Computed values

r²SCAN50 predicts that K2Na2SiO4 (C2/m) has a calculated E_g of 4.8 eV.